DFT results

compound & symmetry & theory & mean bond length at the Ca site for 6-fold coordination [Å] \\
\hline
BaCa4Te5 & C2/m & GGA-PBEsol & 3.181 \\